crystal  space group  system  theory  result  experimental value
β-N₄Si₃  -  (0001) surface, slab thickness = 7.3 Å  PBEsol  ionization potential 5.8 eV  -
CuMn₂Sn  #40  (100) surface, slab thickness = 8.6 Å  PBEsol  density of states within about 0.2 eV of the Fermi energy 0.794 states/eV per atom; spin polarization ratio near the Fermi energy -15.49 %; maximum local spin moment 3.186 Bohr magnetons  -
AlAs₃Ga₂In₃Sb₃  #157  -  PET-OMat-S (machine-learned potential)  K_0 43 GPa  -
Nb3CN2  P-6m2  Hf substituting for Nb (next to 3 C and 3 N), 1 in 12  PBEsol  substitution energy E_sub 0.1 eV  -
HfNbC2  R-3m  (11-20) surface, 4.8 Å film  PBEsol  density of states within about 0.2 eV of the Fermi energy 0.551 states/eV per atom  -
monoclinic HfO2  P21/c  (001) surface, 5.2 Å film  AM05  calculated E_g 4.3 eV  bulk HfO2 (monoclinic, P21/c): band gap = 6.0 eV (approximate)
orthorhombic GeMgN₂  #33  (100) surface, slab thickness = 13.7 Å  PBEsol  EA 3.5 eV  -
CoFe₂Ni₃  #5  (100) surface, slab thickness = 4.1 Å  PBE  magnetic moment per atom 1.6 μ_B/atom  -